crystal	case	theory	remark	result
amorphous oxide of In and Zn in the atomic ratio 1:1	Zn atom (bonded to 4 O; 3.46 Å from the defect) at an O vacancy holding one H (charge +1; as H on metal; the missing O was bonded to 3 In and 1 Zn; nearest metals Zn at 2.0 Å, In at 2.2 Å, In at 2.2 Å, In at 2.7 Å and Zn at 3.3 Å)	HSE06 on r²SCAN geometries	such values missed their lab check; a learned potential made the glass	⁶⁷Zn NQCC (C_Q) 11.2 MHz
silicon (100) (clean p(2×2) asymmetric-dimer starting surface, HCl uptake 3.4 nm⁻²)	recoil ejection of SiCl from the surface, kick along the outward normal to the group SiCl as a whole, which has 3 Si-Si bonds to the surface and whose Si lies 1.95 Å below the highest atom, 1.18 nm² cell at 0 K, one trajectory after a recoil of 10.13 eV	r²SCAN molecular dynamics	-	magnetisation integrated within the SiCl group's atomic spheres at t = 9.46 fs 0.00 Bohr magnetons; magnetisation integrated within the SiCl group's atomic spheres at t = 19.58 fs 0.00 Bohr magnetons; magnetisation integrated within the SiCl group's atomic spheres at t = 32.64 fs 0.00 Bohr magnetons; magnetisation integrated within the SiCl group's atomic spheres at t = 47.73 fs 0.00 Bohr magnetons; magnetisation integrated within the SiCl group's atomic spheres at t = 65.33 fs 0.00 Bohr magnetons; magnetisation integrated within the SiCl group's atomic spheres at t = 85.13 fs 0.00 Bohr magnetons